Calculated properties

With PBEsol ΔSCF on r2SCAN+rVV10 geometries, we obtain for a surface Al atom (bonded to 3 O, and to C of the adsorbate; level with the adsorbate-free surface's top heavy atom) beside intact adsorbed InMe3 on clean a-Al<sub>2</sub>O<sub>3</sub> slab (0.90 nm⁻² coverage) (remark: its lab check passed, but had no case like this; one small patch, and a learned potential made the glass; partly dissociated, with a bond stretched by over 18%; its calibration, in a metal, may not carry over; at best metastable, as a reacted form is lower) an Al 2p3/2 binding energy (referenced to the vacuum level of the adsorbate-free surface, calibrated to one measured line) of 78.65 eV.